Calculated properties

r2SCAN+rVV10//rev-vdW-DF2 predicts that the reaction Ni(CH2CHCH2)2* + H* → Ni(CH2CHCH2)* + CH3CHCH2* on Ni/Si-terminated NiSi(010) (axes b < a < c) (remark: this method puts whole depositions too far uphill) has a reaction energy with each species adsorbed separately of -1.31 eV.
DFT-r2SCAN predicts that an O atom (bonded to 1 In, 1 Ga and 2 Zn; 2.96 Å from the defect) at an O vacancy holding two H (charge 0; as two H on metals; the missing O was bonded to 3 Ga; nearest metals Ga at 2.1 Å, Ga at 2.3 Å, Ga at 2.9 Å, Zn at 3.0 Å and Ga at 3.2 Å) in non-crystalline In–Ga–Zn oxide with [In]:[Ga]:[Zn] = 1:4:1 (remark: such values missed their lab check; a learned potential made the glass; includes a lasting rearrangement of the glass; the sign means little, as η is near 1) has a ¹⁷O quadrupolar coupling constant C_Q of 2.64 MHz and a quadrupolar asymmetry of 0.94.
RPBE on r2SCAN geometries predicts that interstitial Ta in V2AlC (P63/mmc) (remark: not checked against measurements; it pushes an atom of V off its site) has an E_sol(Ta) vs. bulk Ta of 3.96 eV.
DFT-HSE06 predicts that a vacancy on the Al sublattice paired with a substitutional Ca impurity at the Al site in wurtzite aluminium nitride (total magnetization (μB): 1 for q = +1, 0 for q = 0) (remark: the same atoms are lower as another defect; such values missed their lab check) has an E_rel (q = +1, from the q = 0 geometry) of 0.65 eV, a S (q = +1, from the q = 0 geometry) of 11, an effective harmonic phonon energy of the q = +1 potential energy curve in the +1/0 configuration coordinate diagram of 47 meV, an E_rel (q = 0, from the q = +1 geometry) of 0.82 eV, a S (q = 0, from the q = +1 geometry) of 14 and an effective harmonic phonon energy of the q = 0 potential energy curve in the +1/0 configuration coordinate diagram of 51 meV.
DFT-HSE06 gives the H interstitial paired with a vacancy on the P sublattice in zinc-blende gallium(III) phosphide (charge -1, spin 1/2, about Cs symmetry, nucleus: Ga with 4 P at 2.35 to 2.37 Å, 3.97 Å from the atom with the most spin) (remark: the isotropic part lacks core polarization) a gallium-69 contact hyperfine constant of 139 MHz and a Ga-69 dipolar hyperfine constant A_dip (A∥ = A_iso + 2A_dip) of 7.02 MHz.
DFT-PBEsol gives the band of the Si-Cl stretch of Cl bonded to Si (one mode per cell) at the reacting site after the step SiH3Cl(g) → SiH2Cl* + H* (at neighbouring atoms of two dimers in one row (bare Si and bare Ge)) on clean Si(001)-2×1 (2.4 nm² cell) (remark: the product may have lower forms) a harmonic wavenumber of 527 cm^-1.
rev-vdW-DF2 gives the band of the O-H stretch of hydrogen-bonded OH bonded to Si (the 3rd highest in wavenumber of 3 such; one mode per cell) at the reacting site after the step O-SiMe3* + Sn(NMe2)4 → O-Sn(NMe2)3* + SiMe3(NMe2) (earlier: SiMe3(NMe2) binds at O-H and loses NMe2 as HNMe2) on hydroxylated α-cristobalite SiO₂(101) (single silanols, 4.9 OH/nm²) (cell area 1.6 nm²) (remark: the product may have lower forms) an average length of the bonds undergoing the stretching vibration of 1.021 Å.
DFT-r2SCAN predicts that a substitutional Mo impurity at the Zn site in sphalerite zinc(II) selenide (remark: the spin is unsure) has a number of unpaired spins in charge state +2 of 2 and a number of unpaired spins in charge state +1 of 3.
harmonic transition-state theory on r2SCAN+rVV10//rev-vdW-DF2 predicts that the elementary step Al(CH₃)₂Cl₂* + * → Al(CH₃)Cl₂* + CH₃* on Al-terminated NiAl(100) (remark: the same calculation in rev-vdW-DF2 missed its lab check on barriers; the barrier may be too low, as DFT didn't follow the whole path) has a decadic logarithm of the forward rate coefficient in s⁻¹ at 200 °C of 10.8, a decadic logarithm of the forward rate coefficient in s⁻¹ at 300 °C of 10.7, a decadic logarithm of the forward rate coefficient in s⁻¹ at 400 °C of 10.6 and a 300 °C reverse rate constant per site at unit coverages, log10(k/s⁻¹) of 2.0.
HSE06 on r2SCAN geometries gives an extra Sr atom in amorphous sp²-bonded BN (q = +2 e, Fermi level in mid-gap, arithmetic mean over the global-minimum sites of the cells) (remark: not checked against measurements; the glass is a bond-switching model; the glass settled further in some cells) an insertion energy relative to an isolated Sr atom of -4.23 eV.
DFT-r2SCAN predicts that He at a vacancy trap on the Ta sublattice of tantalum heminitride (P3̄1m) (remark: not checked against measurements) has a log₁₀ c_v for 50% He trapping at 100 °C (c_v in vacancies per host atom) of -50.4, a log₁₀ c_v for 50% He trapping at 400 °C (c_v in vacancies per host atom) of -28.0 and a log₁₀ c_v for 50% He trapping at 800 °C (c_v in vacancies per host atom) of -17.5.
optB88-vdW on rev-vdW-DF2 geometries gives an ordered monolayer of the sulfonic acid C8H18O3S (R-SO3H → RSO3* + ½ H2, R = octyl) on bare Ag(111) surface (3.97 molecules/nm², 2 per cell) (remark: this kind of calculation missed its lab check; such changes were mostly too negative; noisy by about 0.05 eV) a coating-induced work function change of -0.99 eV.